{"formula": "Sn2As3P", "sg": "Imm2", "case": "temperature: 900, bands: hse06, carriers: holes, doping: 19", "xc": "AMSET without the carriers' screening of phonons (r²SCAN's bands fitted to HSE06's, with spin-orbit coupling)", "polar optical phonon scattering rate of holes in the pure crystal at 900 K [per ps]": 35.3, "p-type Seebeck coefficient S (10¹⁹ cm⁻³, 900 K, AMSET) [μV/K]": 478}
{"formula": "tin phosphide (SnP2)", "sg": "P-42_1m", "case": "temperature: 900, bands: hse06, carriers: holes, doping: 19", "xc": "AMSET without the carriers' screening of phonons (r²SCAN's bands fitted to HSE06's, with spin-orbit coupling)", "polar optical phonon scattering rate of holes in the pure crystal at 900 K [per ps]": 32.1, "p-type Seebeck coefficient S (10¹⁹ cm⁻³, 900 K, AMSET) [μV/K]": 424}
{"formula": "AgCuZnSiTe4", "sg": "I-4", "case": "temperature: 900, bands: hse06, carriers: holes, doping: 19", "xc": "AMSET without the carriers' screening of phonons (r²SCAN's bands fitted to HSE06's, with spin-orbit coupling)", "polar optical phonon scattering rate of holes in the pure crystal at 900 K [per ps]": 60.8, "p-type Seebeck coefficient S (10¹⁹ cm⁻³, 900 K, AMSET) [μV/K]": 412}